crystal & space group & system & functional & remark & result \\
\hline
Hf6CN & P-31c & Pb substituting for Hf, 1 in 24 & PBEsol & - & DOS within ~0.4 eV of E_F 0.697 states/eV per atom \\
TiBrClI & P21/m & - & rev-vdW-DF2 & doubtful: the cell's symmetry or starting geometry may have kept it from a lower structure & magnetic moment 0.04 Bohr magnetons per atom \\
tetragonal GdTl9Te6 & I4/m & - & HSEsol & doubtful & calculated widest band gap in the vicinity of the Fermi level 0.538 eV; calculated energy separation between the highest filled and lowest empty states 0.538 eV \\
orthorhombic TiGeO4 & Pmmm & Ga at the Ti position (Ga_{Ti}) (site 1 of 2), 1 in every 8 substituted & HSE06 & - & calculated widest band gap in the vicinity of the Fermi level 2.940 eV; calculated energy separation between the highest filled and lowest empty states 0.000 eV \\